Q: What does r2SCAN+U give for NiSc2O4 (space group P-1)?
A: The density ρ is 4.58 g/cm3.

Task: estimate the the RPA on the volume (on r2SCAN's orbitals) result for monoclinic MgB12H9 (space group C2/m).
Answer: RPA equilibrium volume 9.01 Å³ per atom

Q: What does r2SCAN+U give for monoclinic TiNi2SiO6 (space group Pm)?
A: The formation energy from the elements is -2.40 eV per atom.

Task: estimate the GGA-PBEsol result for tetragonal Al5Au4MgSm (space group I-4m2) (remark: 4f levels left out).
Answer: computed band gap 0.00 eV